Simulation summary

At the r²SCAN level, trigonal C1 Ti2 (#164) shows a density of 4.49 g/cm³, an E$_{coh}$ per atom of 6.36 eV atom⁻¹ and an electronic DOS g(E$_F$) of 0.58 per eV per atom.

According to r²SCAN, monoclinic C4 Hf2 Ti3 (101) (#12) has a surface energy of 2.11 J/m2.

At the r²SCAN level, BaMnPd6 (Fm-3m) shows a maximum local moment m$_{max}$ of 4.40 μB, a spontaneous magnetization of 0.00 T, an abs((N_↑ − N_↓)/(N_↑ + N_↓)) at E$_F$ of 0.00 % and a ferromagnetic stabilization energy relative to the lowest competing magnetic order of -35 meV per magnetic atom.

At the r2SCAN+rVV10 level, triclinic Cu1 In1 N4 Si1 Sn2 (#2) shows a formation energy from the elements of -0.28 eV atom⁻¹.

At the r²SCAN level, orthorhombic Rh1 Y1 (#63) shows a magnetization M of 0.00 Bohr magnetons per atom.

At the revTPSS level, orthorhombic Co2 Fe1 (#71) shows a volume per atom of 10.8 Å3/atom.

At the r²SCAN level, hexagonal N2 Ta1 (#187) shows a density of 11.02 g/cm³, an energy relative to competing phases of 563 meV per atom and an electronic DOS g(E$_F$) of 0.03 per eV per atom.

At the r²SCAN level, Re4FeAlB2 (P-6m2) shows a modulus of rigidity (G) of 84 GPa and an elastic modulus of 226 GPa.

At the PBEsol+DMFT at 600 K, paramagnetic level, rhombohedral Cr1 Mg1 N2 (#166) (double counting: following, bands: pbesol, kelvin: 600) shows an energy gap from paramagnetic DMFT of 0.0 eV, a m*/m$_{band}$ (DMFT) of 2.71, a Sommerfeld coefficient γ per formula unit from DMFT of 8.1 mJ/(mol K²), a largest screened local moment along one axis from paramagnetic DMFT of 1.35 μB and a maximum instantaneous local moment along a single axis (DMFT) of 2.25 μB.

According to r²SCAN, monoclinic Mo5 Si2 (#6) has a magnetization M of 0.00 Bohr magnetons per atom.

According to r2SCAN+rVV10, monoclinic Mg2 Se5 Ti2 (#12) has a maximum local moment m$_{max}$ of 0.57 μB, a spontaneous magnetization of 0.00 T and an abs((N_↑ − N_↓)/(N_↑ + N_↓)) at E$_F$ of 6 %.

At the r²SCAN level, LiMnMoO4F (Cc) shows a formation energy from the elements of -2.37 eV atom⁻¹.

At the r2SCANh level, orthorhombic As2 Fe1 Na3 (#72) shows a formation energy from the elements of -0.50 eV atom⁻¹.

According to r2SCAN+rVV10, orthorhombic Ag1 Ni1 P1 S4 (#62) has a volume per atom of 19.3 Å3/atom.

According to r2SCAN+U, ZrV2O6 (Cm) has a formation energy from the elements of -2.86 eV atom⁻¹.

At the r²SCAN level, BaMoSe4 (I41/a) shows a density of 4.68 g/cm³ and an E$_{coh}$ per atom of 3.96 eV atom⁻¹.

At the r²SCAN level, rhombohedral Bi3 In1 Ir4 O14 (#166) shows a formation energy from the elements of -1.18 eV atom⁻¹.

According to r2SCAN+rVV10, tetragonal O4 Sn2 Zr1 (#139) has a magnetization M of 0.00 Bohr magnetons per atom.

At the r²SCAN level, orthorhombic Ir1 Ta1 (#51) shows a magnetization M of 0.00 Bohr magnetons per atom.

According to r2SCAN+rVV10, trigonal Au1 In1 Mg1 S2 (#143) has a density of 6.60 g/cm³, an energy relative to competing phases of 90 meV per atom, an E$_{coh}$ per atom of 3.78 eV atom⁻¹ and an electronic DOS g(E$_F$) of 0.09 per eV per atom.

At the r²SCAN level, Rb4Ho4TcGe (P-1) shows a formation energy from the elements of -0.20 eV atom⁻¹.

At the r²SCAN level, tetragonal La5 N6 Ni2 Sr1 (#129) shows a bulk modulus K of 116 GPa.

According to r2SCAN+D4, trigonal Po1 Te2 (#164) has a bulk modulus K of 23 GPa.

At the r2SCAN+rVV10 level, orthorhombic As1 Au2 Bi1 Sr2 (#51) shows a bulk modulus K of 57 GPa.

At the the learned potential PET-MAD, at its own relaxed structure and not DFT's level, BaYBO4 (C2/m) shows a MLIP-relaxed volume of 13.93 Å3/atom, a formation energy from a machine learning potential at its own optimized geometries of -3.287 eV atom⁻¹ and a ΔE$_{MLIP}$ vs. competing phases (all phases MLIP-relaxed) of 72 meV per atom.

At the r2SCAN+rVV10 level, Ta3Bi5 (P4/mmm) shows a density of 12.33 g/cm³, an energy relative to competing phases of 339 meV per atom, an E$_{coh}$ per atom of 4.38 eV atom⁻¹ and an electronic DOS g(E$_F$) of 0.68 per eV per atom.

According to r²SCAN, HfTiMnC (P4/mmm) has a magnetization M of 0.00 Bohr magnetons per atom.

At the HSE level, Cs3As7 (F-43m) shows a calculated smallest direct gap of 1.80 eV, a calculated band gap with SOC of 1.78 eV, a density of 1.52 g/cm³ and an energy relative to competing phases of 153 meV per atom.

At the r2SCAN+rVV10 level, orthorhombic Ca5 P3 (102) (#62) (remark: perhaps lowered by a distortion) shows a surface energy of 0.87 J/m2.

According to r²SCAN, rhombohedral ordered FeGe$_{0.2}$Si$_{0.8}$ (#166) has a magnetic moment increase Δμ/μ under 1% tensile volumetric strain of 11.14 %.

At the GGA-PBEsol level, hexagonal Nb3 Se6 Te2 Ti1 V1 (#194) shows a modulus of rigidity (G) of 55 GPa and an elastic modulus of 134 GPa.

At the r²SCAN level, AgRuTaO5 (P21/c) shows a formation energy from the elements of -1.79 eV atom⁻¹.